CaIrZnGe2 (I-4m2); r2SCAN; Ge 4p orbital occupancy per atom: 3.4; occupied Ge 4p band center relative to the Fermi level: -3.65 eV